First-principles data

cubic perovskite YAlO3, pressurized to 2.5 GPa | SevenNet-l3i5 (machine-learned potential) | minimum optical phonon frequency ω_min at the Γ point (imaginary modes negative): -73.77 1/cm
Al3As2Sb (space group I-4m2, No. 119), -0.75% uniaxial deformation along [001] | r²SCAN | calculated lowest direct band-gap energy E_dir: 1.625 eV
PrFe2GaPb (space group I4mm) | SevenNet-l3i5 (machine-learned potential) (remark: not the ground state; without LO-TO splitting) | highest-frequency Γ mode without LO–TO splitting: 222 1/cm
face-centered cubic Mo | SevenNet-l3i5 (machine-learned potential) (remark: doubtful: the cell is unstable against strain in DFT) | elastic constant C11: 163.8 GPa | elastic constant C12: 231.4 GPa | elastic constant C44: 38.27 GPa
cobalt nickel boride (CoNi3B2) (space group Fmm2, No. 42), -2% uniaxial deformation along [001] | PET-OMat-S (machine-learned potential) | elastic strain energy: 3.907 meV/atom | uniaxial stress (tension positive): -7.255 GPa
In4NAsSb2 (space group R3m) | rev-vdW-DF2 | density of states N(E) averaged over approximately EF ± 0.2 eV: 0.245 states/eV per atom
lead titanium oxide (PbTiO3), atomically thin sheet | r2SCAN+rVV10 (remark: doubtful) | EA: 1.88 eV
lead hafnium selenide (PbHf3Se8) (space group Cmmm, No. 65), -1.5% uniaxial deformation along [010] | GGA-PBEsol | maximum distance from Hf to its first-shell neighbors: 2.690 Å | mean transverse normal strain: 0.330 %
Y4O3S3 (space group P2/m, No. 10) | SCAN | calculated lowest direct band-gap energy E_dir: 1.202 eV
yttrium gallium aluminum nitride (YGa2AlN4) (space group Pm, No. 6), -0.8% uniaxial deformation along [100] | GGA-PBEsol | elastic strain energy: 0.466 meV/atom | uniaxial stress (tension positive): -1.396 GPa
magnesium zinc zirconium oxide (MgZnZr4O10) (space group Amm2, No. 38) | SevenNet-0 (machine-learned potential) | Hill shear modulus: 49.25 GPa | polycrystalline Young's modulus (Hill): 132.4 GPa | ν (Hill average): 0.344 | longitudinal acoustic velocity (polycrystalline average): 6.743 km s⁻¹ | polycrystalline transverse sound velocity: 3.288 km s⁻¹ | elastic-constant Debye temperature TD: 456.3 K
lead manganese oxide (PbMnO3) (space group P63/mmc, No. 194) | GGA-PBE (remark: without LO-TO splitting) | highest-frequency Γ mode without LO–TO splitting: 644 1/cm
Cs2Zn3N2Te (space group P6/mmm) | PBE+D3 (remark: doubtful: it includes the strain energy of another functional's geometry) | heat of formation: -0.13 eV per atom
zirconium platinum selenide (ZrPt2Se6) (space group P-3m1, No. 164), uniaxial [1-100] strain of +2%, laterally clamped | PBE+D3(BJ) | density of states N(E) averaged over approximately EF ± 0.2 eV: 0.149 states/eV per atom | elastic strain energy: 3.921 meV/atom | uniaxial stress (tension positive): 2.892 GPa
cadmium mercury sulfide (CdHgS2) (space group R3m, No. 160), -0.5% uniaxial deformation along [11-20] | GGA-PBE (remark: doubtful: the gap is so narrow that the bands may be crossed or inverted) | calculated VBM–CBM gap: 0.13 eV
bismuth vanadium sulfide (BiVS4) (space group P2/m, No. 10), +0.75% uniaxial deformation along [010] | PBE+D3(BJ) | maximum spin magnetic moment on a single atom: 0.210 μ_B | elastic strain energy: 0.293 meV/atom | uniaxial stress (tension positive): 0.713 GPa